Task: estimate the r2SCAN+rVV10 result for the reaction GeH2(g) → GeH2* (addition to dangling bonds; the Ge atom bridges the two sites) at neighbouring atoms of two dimers in one row (bare Ge and bare Ge) on clean germanium (001) surface with a 2×1 reconstruction (slab model with a 2.56 nm² lateral cell).
Answer: smaller of the two new Ge–Ge bond distances in the product structure 2.52 angstrom and product Ge-Ge bond distance (longer of the two bonds formed) 2.53 angstrom